Computed values

crystal	space group	theory	formation energy referenced to the Fm-3m phases of BaPbHf2O6 and BaPbZr2O6 [meV atom⁻¹]
ZrHfPbBaO6	#216	HSE	-0.168